{"compound": "Ag5Ga", "space_group": "C2/m, monoclinic", "method": "r2SCAN meta-GGA", "ωp [eV]": 7.64, "√⟨v_F²⟩ [×10⁵ m/s]": 11.9, "product of resistivity and mean free path [×10⁻¹⁶ Ω m²]": 10.4, "ħω_p,min [eV]": 7.33, "ωp,max [eV]": 8.13, "product of bulk resistivity and mean free path (ρ0λ) along the optimal axis [×10⁻¹⁶ Ω m²]": 9.34}